r2SCAN meta-GGA gives InGa4Al3Sb8 (space group Cm) a lattice constant a of 7.592 Å, a lattice constant b of 4.384 Å and a lattice constant c of 28.78 Å. EAM (force field) gives Zr2PdAl2 (space group P4/mbm) a lowest optical phonon at the zone centre (negative if imaginary) of -37.97 cm⁻¹. DFT-LDA gives the (010) surface of CaIr2B2 (space group Fddd) (4.6 Å thick film) a theoretical band gap of 0.00 eV. LAK predicts that the (11-20) surface of SnGeSeTe (space group R3m) (8.4 Å thick film) has a theoretical smallest direct gap of 1.143 eV. DFT (PBEsol) predicts that the (11-20) surface of BaMgAu2 (space group R-3m) (14.1 Å thick film) has a work function of 3.23 eV. PET-OMat-S (machine-learned potential) predicts that CaPd3Au2 (space group P6/mmm) has a shear modulus (Hill average) of 42.05 GPa, a Young's modulus (Hill average) of 111.4 GPa, an elastic constant C11 of 150.1 GPa, an elastic constant C12 of 72.25 GPa, an elastic constant C13 of 77.26 GPa and an elastic constant C33 of 216.3 GPa. PET-OMat-S (machine-learned potential) gives a neutral Ca antisite on the Au site (Ca_{Au}) (5-fold site) in Ca2Au3InGa4 (space group P-4m2) (30-atom supercell, referenced to the pure elements) a defect formation energy of 1.82 eV. r2SCAN+D3(BJ) predicts that Pb2CGe (space group R3m) has a density of states within about 0.2 eV of the Fermi level of 0.225 states/eV per atom and a mean Fermi velocity of 5.654 10⁵ m/s. r2SCAN meta-GGA predicts that the (010) surface of NbRu2NiAl2 (space group Amm2) (4.2 Å film) has a density of states within about 0.2 eV of the Fermi level of 0.683 states/eV per atom. HISS predicts that the (001) surface of Sc2Te3 (space group Fddd) (6.1 Å thick film) has an ionization energy of 5.49 eV. HSE06 hybrid DFT predicts that a P-for-As substitution (P_{As}) (next to 1 Al and 3 Ga) in GaAl5As3Sb3 (space group P3m1) (substitution level 1/12) has a theoretical widest gap near the Fermi level of 0.704 eV and a theoretical gap between filled and empty levels of 0.704 eV. HSE06+D3 gives a sheet of Mo2SSe2Te (space group Cm) (2 layers) a theoretical smallest direct gap of 1.679 eV. DFT (PBEsol) gives RhPtCu4 (space group P4/mmm) a volume of 12.4 Å³/atom. SCAN+rVV10 predicts that a Mg-for-Sc substitution (Mg_{Sc}) (site 2 of 2) in ScAl2N3 (space group Cm) (substitution level 1/6) (remark: doubtful: it includes the strain energy of another functional's geometry) has a substitution energy of 3.58 eV. PET-OMat-S (machine-learned potential) gives Ca4In3 (space group R-3) an energy of formation of -0.42 eV/atom. DFT (PBEsol) gives a Hf-for-Ta substitution (Hf_{Ta}) in Zr2TaRh (space group P4/mmm) (substitution level 1/8) a substitution energy of -0.11 eV. DFT (PBEsol) gives the (001) surface of KAl2NbO6 (space group C2/c) (8.5 Å thick film) a surface energy of 1.14 J/m2. HSE06 hybrid DFT gives the neutral Ni vacancy (V_{Ni}) (next to 1 Ni and 11 Pt) in Pt13Ni3 (space group Amm2) (32-atom host supercell, Ni-rich regime) (remark: doubtful: it includes the strain energy of another functional's geometry) a defect formation energy of 1.41 eV. evGW@r2SCAN predicts that YScTa2O8 (space group P2) has an onset of strong absorption (10 per μm) of 7.156 eV, a reflectance at 589 nm of 11.02 %, a refractive index at 589 nm of 1.994, an extinction coefficient at 589 nm of 0.000, a refractive index at 193 nm of 2.456 and an extinction coefficient at 193 nm of 0.000. PET-OMat-S+D3(BJ) (machine-learned potential) gives a Zr-for-Y substitution (Zr_{Y}) in YSc2In3N6 (space group P4/mmm) (substitution level 1/4) a substitution energy of -0.92 eV. r2SCAN meta-GGA gives an Al-for-Ni substitution (Al_{Ni}) in ZrNiSi (space group P4/nmm) (substitution level 1/8) a substitution energy of 0.46 eV. r2SCAN meta-GGA gives a Mo-for-Sn substitution (Mo_{Sn}) in NaCl-type SnSe (substitution level 1/16) (remark: doubtful: the moment doesn't fit the electron count, so bands are partly filled on this k-mesh) a theoretical gap between filled and empty levels of 0.000 eV. DFT (PBEsol) gives Co3Ni (space group Pmmn) a net moment of 1.37 μB/atom. r2SCAN meta-GGA gives the (11-20) surface of ScZnIn (space group P63mc) (6.7 Å thick film) a density of states within about 0.2 eV of the Fermi level of 0.794 states/eV per atom.